First-principles data

| formula | symmetry | system | functional | remark | principal ²⁵Mg hyperfine value (smallest in size) [MHz] | principal ²⁵Mg hyperfine value (middle in size) [MHz] | principal ²⁵Mg hyperfine value (largest in size) [MHz] |
|---|---|---|---|---|---|---|---|
| wurtzite AlN | P63mc | Mg on Al's site next to Mg on Al's site, charge 0, spin 1, about Cs symmetry, nucleus: Mg with 4 N at 1.99 to 2.19 Å, part of the defect, 2.19 Å from the atom with the most spin | hybrid DFT (HSE06) | the isotropic part lacks core polarization | 1.88 | 4.73 | 4.77 |